compound; symmetry; system; method; result
W₂VCN₂; Cm; -3% biaxial strain in the (010) plane; r2SCAN; density of states within about 0.2 eV of the Fermi level 0.298 states/eV per atom
L12 MgAg3; Pm-3m; -; SCAN; "density of states within about 0.2 eV of the Fermi level 0.283 states/eV per atom; mean Fermi velocity 12.64 10⁵ m/s"
PdTiGe; P6̄2m; -3% biaxial strain in the (0001) plane; PBEsol; "density of states within about 0.2 eV of the Fermi level 0.580 states/eV per atom; energy relative to the unstrained cell 20.00 meV/atom; mean in-plane stress, positive in tension -7.521 GPa"
MoCrB₈; C2/m; +3% biaxial strain in the (010) plane, other dimensions held; PBEsol; "density of states within about 0.2 eV of the Fermi level 0.096 states/eV per atom; energy relative to the unstrained cell 34.57 meV/atom; mean in-plane stress, positive in tension 22.41 GPa"
MoTeO₄; Cmmm; -; PBE; "density of states within about 0.2 eV of the Fermi level 0.265 states/eV per atom; spin polarisation near the Fermi level 97.17 %; largest spin moment on one atom 1.634 μB"
B₃N₂As; P3m1; on the lattice of B3N2P; LDA; density of states within about 0.2 eV of the Fermi level 0.094 states/eV per atom
Ag₆AuPd; P4/mmm; -1.6% biaxial strain in the (001) plane; PBEsol; "density of states within about 0.2 eV of the Fermi level 0.214 states/eV per atom; energy relative to the unstrained cell 3.227 meV/atom; mean in-plane stress, positive in tension -1.908 GPa"
ScTiN2; P4/mmm; -; r2SCAN; "density of states within about 0.2 eV of the Fermi level 0.286 states/eV per atom; mean Fermi velocity 6.579 10⁵ m/s"